DFT results

Calculations on monoclinic SnPbAg2S4 in C2/m, #12 (uniaxially strained by -1.6% along [100]) with PET-MAD-S 1.6 (machine-learned potential) yield a strain-induced change in total energy of 0.891 meV atom⁻¹ and a stress along the uniaxial loading direction (positive for tension) of -0.841 GPa.

With MACE-MPA-0 (machine-learned potential), we obtain for ReMoO5 in Cc (+1% biaxial strain in the (100) plane) a strain-induced change in total energy of 1.731 meV atom⁻¹ and an average in-plane stress (tensile positive) of 2.183 GPa.